Ge2 Pb2 S1 Se3 in I4/mmm, under 4 GPa pressure; DFT-PBEsol; volume per atom 23.2 Å³/atom
magnesium carbodiimide in R3̄m, -2% uniaxial strain parallel to [0001]; rev-vdW-DF2; volume per atom 10.8 Å³/atom